First-principles data

When the (100) facet of YGeO2(AsO4) (P21/m, no. 11) is calculated with r2SCAN, the surface energy is 0.8 J/m².
We ran r2SCAN on the (001) facet of Na5C8S2 (Imm2, no. 44) (a different cut) and found that its surface energy is 0.2 J/m².
When the (10-1) surface of Rb2InAlSn4 (P21) is calculated with r2SCAN, the surface energy is 0.4 J/m².
When the (001) facet of BaBi4Ti2Sn2O15 (Cmc21, no. 36) is calculated with r2SCAN, the surface energy is 0.9 J/m².
When the (103) facet of ThCr2Si2-type BaPd2As2 is calculated with r2SCAN, the surface energy is 0.5 J/m².
When the (110) facet of TlCdAsSe3 (Pmn21, no. 31) is calculated with r²SCAN+rVV10, the surface energy is 0.3 J/m².
We ran r²SCAN+rVV10 on the (100) facet of KSnAsTe (P4/mbm, no. 127) and found that its surface energy is 0.3 J/m².
We ran r²SCAN+rVV10 on the (201) facet of KMg2BiSe (P2/m, no. 10) and found that its surface energy is 0.4 J/m².
We ran r²SCAN+rVV10 on the (21-1) surface of Y2WO6 (P2/c) and found that its surface energy is 1.2 J/m².
We ran r²SCAN+rVV10 on the (10-15) surface of WMoTe2Se2 (P-6m2) (remark: may be polar) and found that its surface energy is 0.9 J/m².
We ran r²SCAN+rVV10 on the (111) facet of Bi2SbAs (Fd-3m, no. 227) (remark: perhaps lowered by a distortion) and found that its surface energy is 0.5 J/m².
We ran r2SCAN on the (10-1) surface of Cu2CdGeTe2S2 (C2) and found that its surface energy is 0.4 J/m².